crystal & case & method & remark & result \\
\hline
amorphous oxide of In and Ga in the atomic ratio 1:2 & O atom (bonded to 1 In and 2 Ga at 1.84 to 2.21 Å), sample 5, generated by quenching, no defect introduced & DFT (r2SCAN) & such values missed their lab check; a learned potential made the glass & ¹⁷O NMR quadrupolar coupling parameter C_Q 6.14 MHz; electric-field-gradient (EFG) asymmetry η 0.36 \\
amorphous In-Ga-Zn oxide (In:Ga:Zn = 3:1:1) & O atom (bonded to 2 In and 1 Ga at 1.83 to 2.14 Å), defect-free, quenched sample 6 & DFT (r2SCAN) & such values missed their lab check; a learned potential made the glass & ¹⁷O NMR quadrupolar coupling parameter C_Q 4.10 MHz; electric-field-gradient (EFG) asymmetry η 0.27 \\
amorphous Ga2O3 & O atom (bonded to 3 Ga; 3.07 Å from the defect) at an O vacancy (charge 0; the missing O was bonded to 3 Ga; nearest metals Ga at 1.5 Å, Ga at 1.6 Å, Ga at 2.1 Å, Ga at 3.2 Å and Ga at 3.4 Å) & LAK on r2SCAN geometries & such values missed their lab check; a learned potential made the glass & ¹⁷O NMR quadrupolar coupling parameter C_Q 5.03 MHz \\
amorphous oxide of Ga and Zn in the atomic ratio 2:1 & O atom (bonded to 3 Ga; 3.63 Å from the defect) at interstitial H (charge +1; as a hydroxyl; nearest metals Ga at 2.4 Å, Ga at 2.6 Å, Zn at 2.6 Å, Ga at 2.6 Å and Zn at 3.2 Å) & DFT (r2SCAN) & such values missed their lab check; a learned potential made the glass; the sign means little, as η is near 1 & ¹⁷O NMR quadrupolar coupling parameter C_Q -4.61 MHz; electric-field-gradient (EFG) asymmetry η 0.95 \\
amorphous Ga-Zn oxide (Ga:Zn = 5:1) & O atom (bonded to 3 Ga; 3.36 Å from the defect) at interstitial H (charge -1; as a hydroxyl; nearest metals Ga at 2.3 Å, Ga at 2.6 Å, Ga at 2.7 Å, Zn at 3.0 Å and Ga at 3.2 Å) & DFT (r2SCAN) & such values missed their lab check; a learned potential made the glass; metals trap two of the electrons; includes a lasting rearrangement of the glass; the sign means little, as η is near 1 & ¹⁷O NMR quadrupolar coupling parameter C_Q -4.19 MHz; electric-field-gradient (EFG) asymmetry η 0.98 \\
amorphous multicomponent oxide with In, Ga and Zn cations in a mole ratio of 3:1:2 & O atom (bonded to 3 In and 1 Zn; to 4 In without the defect; 3.98 Å from the defect) at interstitial H (charge +1; as a hydroxyl; nearest metals Zn at 2.3 Å, Zn at 2.5 Å, Zn at 2.8 Å, Ga at 3.1 Å and Zn at 3.1 Å) & HSE06 on r2SCAN geometries & such values missed their lab check; a learned potential made the glass & ¹⁷O NMR quadrupolar coupling parameter C_Q 2.03 MHz \\
amorphous oxide of Ga and Zn in the atomic ratio 1:2 & O atom (bonded to 4 Zn; 3.94 Å from the defect) at an O vacancy holding one H (charge +1; as H on metal; the missing O was bonded to 1 Ga and 3 Zn; nearest metals Ga at 1.8 Å, Zn at 2.3 Å, Zn at 2.4 Å, Zn at 2.5 Å and Zn at 3.6 Å) & HSE06 on r2SCAN geometries & such values missed their lab check; a learned potential made the glass & ¹⁷O NMR quadrupolar coupling parameter C_Q -1.84 MHz \\
amorphous multicomponent oxide with In, Ga and Zn cations in a mole ratio of 1:2:1 & O atom (bonded to 1 In and 2 Ga; 2.78 Å from the defect) at an O vacancy (charge +2; the missing O was bonded to 2 Ga and 1 Zn; nearest metals Zn at 2.1 Å, Ga at 2.3 Å, Ga at 2.9 Å, Ga at 3.0 Å and Zn at 3.7 Å) & DFT (r2SCAN) & such values missed their lab check; a learned potential made the glass & ¹⁷O NMR quadrupolar coupling parameter C_Q 4.03 MHz; electric-field-gradient (EFG) asymmetry η 0.52 \\
amorphous multicomponent oxide with In, Ga and Zn cations in a mole ratio of 4:1:1 & O atom (bonded to 4 In; 3.53 Å from the defect) at interstitial H (charge +1; as a hydroxyl; nearest metals In at 2.4 Å, In at 2.6 Å, In at 2.7 Å, Ga at 2.8 Å and Ga at 2.8 Å) & HSE06 on r2SCAN geometries & such values missed their lab check; a learned potential made the glass; includes a lasting rearrangement of the glass & ¹⁷O NMR quadrupolar coupling parameter C_Q -2.44 MHz \\
amorphous multicomponent oxide with In, Ga and Zn cations in a mole ratio of 5:1:3 & O atom (bonded to 1 In, 1 Ga and 2 Zn; 2.81 Å from the defect) at an O vacancy holding one H (charge -1; as H on metal; the missing O was bonded to 2 In, 1 Ga and 1 Zn; nearest metals Ga at 1.8 Å, In at 2.1 Å, In at 2.2 Å, Zn at 2.2 Å and In at 3.5 Å) & HSE06 on r2SCAN geometries & such values missed their lab check; a learned potential made the glass; it may ionize in a larger cell; metals trap two of the electrons, and in HSE06 such forms are almost never as stable as charge +1 & ¹⁷O NMR quadrupolar coupling parameter C_Q -3.64 MHz \\
amorphous multicomponent oxide with In, Ga and Zn cations in a mole ratio of 2:3:1 & O atom (bonded to 3 Ga; 3.14 Å from the defect) at interstitial H (charge -1; as a hydroxyl; nearest metals In at 2.6 Å, Ga at 2.8 Å, In at 2.9 Å, Ga at 3.0 Å and In at 3.1 Å) & LAK on r2SCAN geometries & such values missed their lab check; a learned potential made the glass; metals trap two of the electrons, and in HSE06 such forms are almost never as stable as charge +1; includes a lasting rearrangement of the glass & ¹⁷O NMR quadrupolar coupling parameter C_Q 4.26 MHz \\
amorphous multicomponent oxide with In, Ga and Zn cations in a mole ratio of 2:1:3 & O atom (bonded to 4 Zn; 3.03 Å from the defect) at an O vacancy (charge 0; the missing O was bonded to 2 In and 2 Zn; nearest metals Zn at 1.4 Å, In at 1.8 Å, Zn at 1.9 Å, In at 2.5 Å and In at 3.5 Å) & HSE06 on r2SCAN geometries & such values missed their lab check; a learned potential made the glass; the sign means little, as η is near 1 & ¹⁷O NMR quadrupolar coupling parameter C_Q -1.13 MHz \\